{"formula": "[TeOF6]²⁻ dianion in the aqueous phase", "case": "pentagonal bipyramidal, singlet", "xc": "ωB97M-V/SMD//B3LYP-D4 with no outer waters", "intrinsic atomic orbital partial charge on tellurium [e]": 2.95, "average IAO charge per F ligand [e]": -0.64, "IAO charge on the oxo ligand [e]": -1.08}